MgCdTe2 (P-4m2), holes; HSE06 + SOC; S (900 K, doping 1e+18 cm⁻³) 660 μV K⁻¹; S (900 K, doping 1e+19 cm⁻³) 463 μV K⁻¹; S (900 K, doping 1e+20 cm⁻³) 270 μV K⁻¹; S (900 K, doping 1e+21 cm⁻³) 112 μV K⁻¹
AgAsS (Pnma), holes; r2SCAN + SOC (remark: The undoped crystal's own electrons and holes change the coefficient by 10 μV/K or more up to 10¹⁸ per cm³ at 300 K, up to 10¹⁹ at 600 K and up to 10²⁰ at 900 K, and the second set's often at heavier doping and lower temperature too. Those values, of which some even have their sign reversed, hang on the gap, and on giving electrons and holes the same relaxation time. r2SCAN usually makes a gap too narrow. HSE06 gives these bands a gap of 0.60 eV); S (900 K, doping 1e+18 cm⁻³) -69 μV K⁻¹; S (900 K, doping 1e+19 cm⁻³) -41 μV K⁻¹; S (900 K, doping 1e+20 cm⁻³) 117 μV K⁻¹; S (900 K, doping 1e+21 cm⁻³) 100 μV K⁻¹
orthorhombic zirconium(IV) nitride, p-type transport; HSE06 + SOC; S (900 K, doping 1e+18 cm⁻³) 641 μV K⁻¹; S (900 K, doping 1e+19 cm⁻³) 444 μV K⁻¹; S (900 K, doping 1e+20 cm⁻³) 254 μV K⁻¹; S (900 K, doping 1e+21 cm⁻³) 106 μV K⁻¹
Zr3TiS8 (R-3m), electrons; r2SCAN + SOC (remark: The undoped crystal's own electrons and holes change the coefficient by 10 μV/K or more up to 10¹⁸ per cm³ at 600 K and up to 10¹⁹ at 900 K, and the second set's often at heavier doping and lower temperature too. Those values hang on the gap, and on giving electrons and holes the same relaxation time. r2SCAN usually makes a gap too narrow. HSE06 gives these bands a gap of 1.28 eV); S (900 K, doping 1e+18 cm⁻³) -86 μV K⁻¹; S (900 K, doping 1e+19 cm⁻³) -454 μV K⁻¹; S (900 K, doping 1e+20 cm⁻³) -326 μV K⁻¹; S (900 K, doping 1e+21 cm⁻³) -154 μV K⁻¹
tetragonal AgCuZnSnTe4 (I-4), electrons in the conduction band; HSE06 + SOC; S (900 K, doping 1e+18 cm⁻³) -93 μV K⁻¹; S (900 K, doping 1e+19 cm⁻³) -189 μV K⁻¹; S (900 K, doping 1e+20 cm⁻³) -156 μV K⁻¹
Li2MgBr4 (Cmmm), electrons; r2SCAN + SOC; S (900 K, doping 1e+18 cm⁻³) -497 μV K⁻¹; S (900 K, doping 1e+19 cm⁻³) -301 μV K⁻¹; S (900 K, doping 1e+20 cm⁻³) -130 μV K⁻¹
hexagonal CaPdTe (P63/mmc), electrons in the conduction band; r2SCAN + SOC (remark: The undoped crystal's own electrons and holes change the coefficient by 10 μV/K or more up to 10¹⁸ per cm³ at 300 K, up to 10¹⁹ at 600 K and up to 10²⁰ at 900 K, and the second set's often at heavier doping and lower temperature too. Those values, of which some even have their sign reversed, hang on the gap, and on giving electrons and holes the same relaxation time. r2SCAN usually makes a gap too narrow. HSE06 gives these bands a gap of 0.14 eV); S (900 K, doping 1e+18 cm⁻³) 48 μV K⁻¹; S (900 K, doping 1e+19 cm⁻³) 17 μV K⁻¹; S (900 K, doping 1e+20 cm⁻³) -206 μV K⁻¹; S (900 K, doping 1e+21 cm⁻³) -208 μV K⁻¹
monoclinic TbS2 (terbium disulfide) (P21/c), electrons in the conduction band; r2SCAN + SOC (remark: The undoped crystal's own electrons and holes change the coefficient by 10 μV/K or more up to 10¹⁸ per cm³ at 600 K and up to 10¹⁹ at 900 K, and the second set's often at heavier doping and lower temperature too. Those values hang on the gap, and on giving electrons and holes the same relaxation time. r2SCAN usually makes a gap too narrow. In the DFT code and without spin-orbit coupling, HSE06 gives these bands a gap of 1.06 eV); S (900 K, doping 1e+18 cm⁻³) -56 μV K⁻¹; S (900 K, doping 1e+19 cm⁻³) -291 μV K⁻¹; S (900 K, doping 1e+20 cm⁻³) -140 μV K⁻¹